{"compound": "SrNi2Al5", "space_group": "Immm", "method": "r²SCAN", "E_p,mid/E_p,max of the three principal plasma energies": 0.80, "solar-weighted absorptance of a planar surface [%]": 40, "visible light transmittance of a film 10 nm thick [%]": 26.1, "negative of the ratio of the real to the imaginary part of the permittivity at 555 nm": 0.00, "optical reflectivity at a wavelength of 555 nm [%]": 51, "555 nm reflectivity contrast between light polarizations [points]": 14}
{"compound": "VFe3Si2", "space_group": "P-3m1", "method": "r²SCAN", "remark": "only rough, in a semimetal", "E_p,mid/E_p,max of the three principal plasma energies": 1}
{"compound": "Mg2NiIr5B2", "space_group": "P4/mbm", "method": "r²SCAN", "E_p,mid/E_p,max of the three principal plasma energies": 0.41, "solar-weighted absorptance of a planar surface [%]": 41, "visible light transmittance of a film 200 nm thick [%]": 0.00, "negative of the ratio of the real to the imaginary part of the permittivity at 555 nm": 0.03, "optical reflectivity at a wavelength of 555 nm [%]": 54, "555 nm reflectivity contrast between light polarizations [points]": 9}
{"compound": "Dy4SnTe3", "space_group": "R-3m", "method": "r2SCAN+rVV10", "E_p,mid/E_p,max of the three principal plasma energies": 1, "solar-weighted absorptance of a planar surface [%]": 56, "visible light transmittance of a film 10 nm thick [%]": 45, "negative of the ratio of the real to the imaginary part of the permittivity at 1064 nm": 0.66, "optical reflectivity at a wavelength of 1064 nm [%]": 60, "1064 nm reflectivity contrast between light polarizations [points]": 8}